Calculated properties

- FePt$_{2}$Ni$_{4}$ (space group R$\bar{3}$m): PBE magnetization M 0.86 μB per atom
- Fe$_{2}$TiO$_{5}$ (space group Cmcm), biaxial ε$_{∥}$ = +3%, (100) plane: PBEsol magnetization M 0.00 μB per atom
- AgCrZrS$_{4}$ (space group P2/m), lattice fixed to that of AgCrZrSe$_{4}$: PBE magnetization M 0.43 μB per atom
- HfCoNiSi$_{2}$ (space group I$\bar{4}$m2), biaxial ε$_{∥}$ = +0.75%, (100) plane: PBE magnetization M 0.15 μB per atom
- CsCrP$_{2}$Te$_{7}$ (space group C2), [100] axis strained uniaxially by -1%: PBE magnetization M 0.27 μB per atom
- CaCuV$_{4}$O$_{12}$ (space group P$\bar{1}$), biaxial ε$_{∥}$ = +0.75%, (001) plane: PBE magnetization M 0.06 μB per atom
- hexagonal BaVSe$_{3}$ (space group P6$_{3}$/mmc): PBE magnetization M 0.17 μB per atom
- GdOs$_{3}$Pb$_{2}$ (space group P6/mmm), external pressure of 3 GPa: PBEsol magnetization M 1.03 μB per atom
- Sr$_{2}$OsGaO$_{6}$ (space group Fm$\bar{3}$m): r2SCAN (remark: not the ground state) magnetization M 0.30 μB per atom
- Ti$_{3}$Co$_{3}$Ge$_{2}$Si (space group P$\bar{6}$2m): r2SCAN magnetization M 0.12 μB per atom
- Ba$_{2}$RuVO$_{6}$ (space group P4/mmm), [110] axis strained by +2%, remaining dimensions unchanged: PBE magnetization M 0.15 μB per atom
- hexagonal FeTe (space group P63/mmc): r2SCAN magnetization M 1.23 μB per atom